First-principles data

Compound & System & Theory & Remark & Result \\
\hline
interstitial H at the coincidence interface of tetragonal MoSi2(110) with bcc Ta(110) & 1 solute per 1.06 nm², 3:7 surface unit cell match, twist angle 24.7°, Ta strain 1.4% and -3.1% & r2SCAN & not checked against measurements; an idealized interface, with no sites tried inside the Ta; the conductor would break within itself first & free-surface segregation energy from an interstitial site in bulk MoSi2 (negative if bound) (solute on the Ta fracture surface) -2.34 eV \\
interstitial C at the coincidence interface of tetragonal MoSi2(110) with Ru(0001) & 1 solute per 1.24 nm², 7:19 surface unit cell match, twist angle 4.2°, Ru strain 1.6% and 1.3% & r2SCAN & not checked against measurements; an idealized interface, with no sites tried inside the Ru; the conductor would break within itself first & free-surface segregation energy from an interstitial site in bulk MoSi2 (negative if bound) (solute on the Ru fracture surface) -4.67 eV \\